r²SCAN molecular dynamics run on InGaAs₂, primary Ga recoil, near-[100] kick (about 3° off) in CuAu-ordered zinc blende, 144-atom cell, T = 0 K, struck atom bonded to 4 As, 51° from the nearest bond, line passing 1.9 Å from the As atom 4.5 Å ahead (remark: not checked against measurements; from the kinematics of one head-on collision with a free atom) finished: threshold H ion energy for any lasting displacement damage = 292 eV, threshold He ion energy for any lasting displacement damage = 79.9 eV, threshold B ion energy for any lasting displacement damage = 35.3 eV, threshold F ion energy for any lasting displacement damage = 24.4 eV, threshold Ar ion energy for any lasting displacement damage = 17.7 eV, threshold As ion energy for any lasting displacement damage = 16.4 eV
B3LYP-D4/C-PCM run on first intermediate along the water-hydrolysis pathway of the Si-N bond of SiF₃-NHCH₃ (SiCN cluster) in aqueous solution, 3 further explicit waters, in pure water, associative path; at this point: adduct finished: Si–N_LG distance (LG: leaving group) = 1.716 Å, length of the new Si-O bond = 1.874 Å, angle between the newly formed bond and the leaving-group bond = 91 °